Compound; Case; Functional; Remark; Result
monolayer MoS2 with 2.9 S per nm² replaced by F; lateral cell area of 1.40 nm²; r²SCAN+rVV10; from a provisional projection; "mean F-Mo ICOHP (added F bonded to 2 Mo) -2.55 eV; mean F-Mo bond order ICOBI (added F bonded to 2 Mo) 0.31"
clean Mo(110) surface after uptake of 1.2 F atoms/nm²; lateral cell area of 0.84 nm²; r²SCAN+rVV10; from a provisional projection; "mean F-Mo ICOHP (added F bonded to 3 Mo) -1.84 eV; mean F-Mo bond order ICOBI (added F bonded to 3 Mo) 0.20"
initially clean α-MoO3(010) after 1:2 replacement of oxygen by fluorine (10.8 O nm⁻² replaced); lateral cell area of 1.29 nm²; r²SCAN+rVV10; "a rebuilt layer, which a real surface needn't reach; from a provisional projection; the slab may be too thin"; "mean F-Mo ICOHP (added F bonded to 1 Mo) -5.85 eV; mean F-Mo bond order ICOBI (added F bonded to 1 Mo) 0.75"